When the (001) surface of Au3Sn2Ge2 [C2/m] (12.5 Å film) is calculated with r2SCAN meta-GGA (remark: doubtful), the average DOS within approximately ±0.2 eV of the Fermi level is 0.416 states/eV per atom.

We ran r2SCAN meta-GGA on the (110) surface of TiAu2Al [Fm-3m] (9.0 Å film) and found that its average DOS within approximately ±0.2 eV of the Fermi level is 0.727 states/eV per atom.

When ScHfAu₄(010) [C2/m, no. 12] (7.0 Å film) is calculated with HSE12s, the average DOS within approximately ±0.2 eV of the Fermi level is 0.378 states/eV per atom.

When EuIrSn₂ [Cmcm, no. 63] is calculated with r2SCAN meta-GGA, the average DOS within approximately ±0.2 eV of the Fermi level is 1.214 states/eV per atom, the spin polarization near the Fermi level is 72.40 % and the largest single-site spin moment (m_max) is 6.461 μ_B.

We ran GGA-PBEsol on V₃C(100) [Pmmn, no. 59] (8.3 Å film) and found that its average DOS within approximately ±0.2 eV of the Fermi level is 0.949 states/eV per atom, its spin polarization near the Fermi level is -26.62 % and its largest single-site spin moment (m_max) is 0.708 μ_B.

When Hf₂RuRh(110) [Fm3̄m, no. 225] (9.1 Å film) is calculated with r2SCAN+rVV10+SOC, the average DOS within approximately ±0.2 eV of the Fermi level is 0.501 states/eV per atom.

We ran HSE06 hybrid DFT on the (001) surface of Mg2PdAu8 [C2/m] (6.2 Å film) and found that its average DOS within approximately ±0.2 eV of the Fermi level is 0.296 states/eV per atom.

When Cr₂Co(110) [I4/mmm, no. 139] (8.5 Å film) is calculated with HSE06 hybrid DFT, the average DOS within approximately ±0.2 eV of the Fermi level is 0.542 states/eV per atom.

When SrIrCoB₂ [I4̄m2, no. 119] is calculated with BEEF-vdW, the average DOS within approximately ±0.2 eV of the Fermi level is 0.215 states/eV per atom.

When HfWO₄(110) [I4₁md, no. 109] (4.8 Å film) is calculated with GGA-PBEsol, the average DOS within approximately ±0.2 eV of the Fermi level is 0.571 states/eV per atom.

When the (001) surface of Au2Cu [I4/mmm] (11.4 Å film) is calculated with DFT-LDA (remark: doubtful), the average DOS within approximately ±0.2 eV of the Fermi level is 0.264 states/eV per atom.

We ran r2SCAN meta-GGA on HfZrMoZn(110) [F4̄3m, no. 216] (9.3 Å film) and found that its average DOS within approximately ±0.2 eV of the Fermi level is 0.850 states/eV per atom.

When AgCu₃(001) [Imma, no. 74] (22.1 Å film) is calculated with mBEEF (remark: doubtful), the average DOS within approximately ±0.2 eV of the Fermi level is 0.253 states/eV per atom.

When TaRuSi(010) [P2₁/m, no. 11] (3.7 Å film) is calculated with r2SCAN meta-GGA, the average DOS within approximately ±0.2 eV of the Fermi level is 0.731 states/eV per atom.

When HfTi₂C₂N [P3m1, no. 156] is calculated with HSE06 hybrid DFT, the average DOS within approximately ±0.2 eV of the Fermi level is 0.160 states/eV per atom.

We ran GGA-PBEsol on RhPtCu₄(110) [P4/mmm, no. 123] (3.8 Å film) and found that its average DOS within approximately ±0.2 eV of the Fermi level is 1.239 states/eV per atom.